Calculated properties

HSE03 predicts that the (100) surface of Sc5GeTe4 (I4/m) (9.1 Å film) has a theoretical bandgap energy of 0.00 eV.
HSE06 hybrid DFT gives the (100) surface of SrRh2Sn2 (I4/mmm) (4.4 Å film) a theoretical bandgap energy of 0.00 eV.
r2SCAN meta-GGA gives the SrNiSi₃ (100) surface (#107) (8.3 Å film) (remark: doubtful) a density of states within about 0.2 eV of the Fermi energy of 0.401 states/eV per atom.
EAM (force field) predicts that the Ni₇Al (100) surface (#139) (3.5 Å film) has a specific surface energy of 2.10 J m⁻².